| Compound | Space group | Case | Method | Lattice parameter along the a axis [angstrom] | Lattice parameter c [angstrom] | Mass density [g/cc] | Mean nearest-neighbour distance [angstrom] | Minimum first-shell coordination distance d_min of Ga [angstrom] | Maximum first-shell bond length around gallium [angstrom] |
|---|---|---|---|---|---|---|---|---|---|
| In₂GaAlO₆ | R3, #146 | +1.6% (0001) biaxial strain | DFT-PBE | 5.343 | 13.62 | 6.246 | 1.991 | 1.981 | 2.156 |